DFT results

Formula & Symmetry & System & Functional & Remark & Result \\
\hline
B3CNa & Pnma & carriers: electrons & PBEsol, with HSE06's band energies & not converged & electron mobility from full matrix elements, along the best axis 150 cm²/(V s) \\
MgSnSb2 & I-42d & carriers: electrons & PBEsol, with HSE06's band energies & - & electron mobility from full matrix elements, along the best axis 740 cm²/(V s); electron mobility in the basal plane, where the crystal is tetragonal, trigonal or hexagonal 740 cm²/(V s); electron mobility along c, where the crystal is tetragonal, trigonal or hexagonal 600 cm²/(V s); weighted electron mobility, the mobility times the density-of-states mass to the power 3/2 230 cm²/(V s); momentum relaxation time of electrons 100 fs; size of the Seebeck coefficient with 10¹⁸ electrons per cm³, by that model 350 μV/K \\
Al2InSb3 & Imm2 & carriers: electrons & PBEsol, with HSE06's band energies & - & electron mobility from full matrix elements, along the best axis 800 cm²/(V s); weighted electron mobility, the mobility times the density-of-states mass to the power 3/2 560 cm²/(V s); momentum relaxation time of electrons 83 fs; size of the Seebeck coefficient with 10¹⁸ electrons per cm³, by that model 430 μV/K; electrons' density-of-states mass on HSE06's bands 0.85 mₑ \\
beta-gallium(III) oxide & C2/m & carriers: electrons & PBEsol, with HSE06's band energies & - & electron mobility from full matrix elements, along the best axis 310 cm²/(V s); weighted electron mobility, the mobility times the density-of-states mass to the power 3/2 40 cm²/(V s); momentum relaxation time of electrons 45 fs; size of the Seebeck coefficient with 10¹⁸ electrons per cm³, by that model 280 μV/K; acoustic phonons' share of the electrons' resistance, to the nearest 5% 0.00 %; electrons' density-of-states mass on HSE06's bands 0.27 mₑ \\
BeP2Si & I-42d & carriers: electrons & PBEsol, with HSE06's band energies & - & electron mobility from full matrix elements, along the best axis 570 cm²/(V s); electron mobility in the basal plane, where the crystal is tetragonal, trigonal or hexagonal 570 cm²/(V s); electron mobility along c, where the crystal is tetragonal, trigonal or hexagonal 530 cm²/(V s); weighted electron mobility 430 cm²/(V s); momentum relaxation time of electrons 110 fs; size of the Seebeck coefficient with 10¹⁸ electrons per cm³, by that model 440 μV/K \\
CdPrRbS3 & P63mc & carriers: electrons & PBEsol, with HSE06's band energies & - & electron mobility from full matrix elements, along the best axis 110 cm²/(V s); electron mobility in the basal plane, where the crystal is tetragonal, trigonal or hexagonal 110 cm²/(V s); electron mobility along c, where the crystal is tetragonal, trigonal or hexagonal 71 cm²/(V s); weighted electron mobility, the mobility times the density-of-states mass to the power 3/2 16 cm²/(V s); momentum relaxation time of electrons 17 fs; size of the Seebeck coefficient with 10¹⁸ electrons per cm³, by that model 300 μV/K \\
BaBiMg2Sb & P3m1 & carriers: electrons & PBEsol, with HSE06's band energies & - & electron mobility from full matrix elements, along the best axis 140 cm²/(V s); electron mobility in the basal plane, where the crystal is tetragonal, trigonal or hexagonal 140 cm²/(V s); electron mobility along c, where the crystal is tetragonal, trigonal or hexagonal 37 cm²/(V s); weighted electron mobility, the mobility times the density-of-states mass to the power 3/2 140 cm²/(V s); momentum relaxation time of electrons 21 fs; size of the Seebeck coefficient with 10¹⁸ electrons per cm³, by that model 490 μV/K \\
GaN4TaZn2 & I-4 & carriers: electrons & PBEsol, with HSE06's band energies & - & electron mobility from full matrix elements, along the best axis 220 cm²/(V s); electron mobility in the basal plane, where the crystal is tetragonal, trigonal or hexagonal 220 cm²/(V s); electron mobility along c, where the crystal is tetragonal, trigonal or hexagonal 140 cm²/(V s); weighted electron mobility, the mobility times the density-of-states mass to the power 3/2 92 cm²/(V s); momentum relaxation time of electrons 65 fs; size of the Seebeck coefficient with 10¹⁸ electrons per cm³, by that model 380 μV/K \\
BCPSi & P3m1 & carriers: electrons & PBEsol, with HSE06's band energies & - & electron mobility from full matrix elements, along the best axis 1900 cm²/(V s); electron mobility in the basal plane, where the crystal is tetragonal, trigonal or hexagonal 1100 cm²/(V s); electron mobility along c 1900 cm²/(V s); weighted electron mobility, the mobility times the density-of-states mass to the power 3/2 600 cm²/(V s); momentum relaxation time of electrons 280 fs; size of the Seebeck coefficient with 10¹⁸ electrons per cm³, by that model 370 μV/K \\
chalcopyrite copper gallium sulfide & I-42d & carriers: both & PBEsol, with HSE06's band energies & - & electron mobility from full matrix elements, along the best axis 930 cm²/(V s); electron mobility in the basal plane, where the crystal is tetragonal, trigonal or hexagonal 930 cm²/(V s); electron mobility along c, where the crystal is tetragonal, trigonal or hexagonal 830 cm²/(V s); weighted electron mobility, the mobility times the density-of-states mass to the power 3/2 80 cm²/(V s); momentum relaxation time of electrons 110 fs; size of the Seebeck coefficient with 10¹⁸ electrons per cm³, by that model 240 μV/K \\
CdZn3Te4 & P-43m & carriers: electrons & PBEsol, with HSE06's band energies & - & electron mobility from full matrix elements, along the best axis 1200 cm²/(V s); weighted electron mobility, the mobility times the density-of-states mass to the power 3/2 48 cm²/(V s); momentum relaxation time of electrons 86 fs; size of the Seebeck coefficient with 10¹⁸ electrons per cm³, by that model 200 μV/K; acoustic phonons' share of the electrons' resistance, to the nearest 5% 5 %; electrons' density-of-states mass on HSE06's bands 0.11 mₑ \\
Be2CuGaS4 & I-4 & carriers: electrons & PBEsol, with HSE06's band energies & - & electron mobility from full matrix elements, along the best axis 150 cm²/(V s); electron mobility in the basal plane, where the crystal is tetragonal, trigonal or hexagonal 150 cm²/(V s); electron mobility along c, where the crystal is tetragonal, trigonal or hexagonal 73 cm²/(V s); weighted electron mobility, the mobility times the density-of-states mass to the power 3/2 60 cm²/(V s); momentum relaxation time of electrons 37 fs; size of the Seebeck coefficient with 10¹⁸ electrons per cm³, by that model 400 μV/K \\
AlAuSe4Zn2 & I-42m & carriers: electrons & PBEsol, with HSE06's band energies & - & electron mobility from full matrix elements, along the best axis 800 cm²/(V s); electron mobility in the basal plane, where the crystal is tetragonal, trigonal or hexagonal 730 cm²/(V s); electron mobility along c, where the crystal is tetragonal, trigonal or hexagonal 800 cm²/(V s); weighted electron mobility, the mobility times the density-of-states mass to the power 3/2 35 cm²/(V s); momentum relaxation time of electrons 59 fs; size of the Seebeck coefficient with 10¹⁸ electrons per cm³, by that model 220 μV/K \\
famatinite-type Ga3InN4 & - & carriers: electrons & PBEsol, with HSE06's band energies & - & electron mobility from full matrix elements, along the best axis 2500 cm²/(V s); electron mobility in the basal plane, where the crystal is tetragonal, trigonal or hexagonal 2500 cm²/(V s); electron mobility along c, where the crystal is tetragonal, trigonal or hexagonal 2300 cm²/(V s); weighted electron mobility, the mobility times the density-of-states mass to the power 3/2 160 cm²/(V s); momentum relaxation time of electrons 230 fs; size of the Seebeck coefficient with 10¹⁸ electrons per cm³, by that model 220 μV/K \\
B1 barium oxide & - & carriers: electrons & PBEsol, with HSE06's band energies & - & electron mobility from full matrix elements, along the best axis 45 cm²/(V s); weighted electron mobility, the mobility times the density-of-states mass to the power 3/2 56 cm²/(V s); momentum relaxation time of electrons 13 fs; size of the Seebeck coefficient with 10¹⁸ electrons per cm³, by that model 460 μV/K; acoustic phonons' share of the electrons' resistance, to the nearest 5% 5 %; electrons' density-of-states mass on HSE06's bands 1.16 mₑ \\
LiTaCoGa & F-43m & carriers: electrons & PBEsol, with HSE06's band energies & - & electron mobility from full matrix elements, along the best axis 22 cm²/(V s); weighted electron mobility, the mobility times the density-of-states mass to the power 3/2 220 cm²/(V s); momentum relaxation time of electrons 29 fs; size of the Seebeck coefficient with 10¹⁸ electrons per cm³, by that model 640 μV/K; acoustic phonons' share of the electrons' resistance, to the nearest 5% 10 %; electrons' density-of-states mass on HSE06's bands 4.59 mₑ \\